r²SCAN gives YMnGa (Pnma) a computed band gap of 0.00 eV. revTPSS predicts that Pd4Ge (P-1) has a net moment of 0.00 μB per atom. r²SCAN predicts that Hf3NiN (Cmcm) has a bulk modulus of 184 GPa. r2SCAN+rVV10 gives the (110) surface of Ta4BTe8 (Pbam) a surface energy of 0.37 J/m². PET-MAD predicts that the (111) surface of ScNi4Zn (F-43m) has an adsorption energy of whole H2 by a learned potential, which relaxed the structures of -0.79 eV. r²SCAN predicts that Ba2CuO3 (Immm) has a largest atomic moment of 0.41 μB, a magnetisation of 0.00 T and a lead of parallel spins over the best other order of -50 meV per magnetic atom. G0W0@r2SCAN, before the exciton predicts that B20 RuSi has a computed band gap by G0W0, before the exciton of 0.44 eV. r²SCAN gives Co2MnGe (Fm-3m) a bulk modulus of 213 GPa. r²SCAN gives Ba3Fe3N5 (P-1) a density of 5.80 g/cm³, an energy above competing phases of 19 meV/atom, a cohesive energy of 4.56 eV/atom and a states at Fermi level of 0.19 per eV per atom. QSGW with the vertex gives MoS2 (P63/mmc) a band gap by QSGW with the vertex of 1.22 eV and a least direct gap by QSGW with the vertex of 2.22 eV. r2SCAN+rVV10 gives Ta2Cr3Si (P63/mmc) a net moment of 0.00 μB per atom. r²SCAN predicts that the (321) surface of Mo3Sb7 (Im-3m) has a surface energy of 1.05 J/m².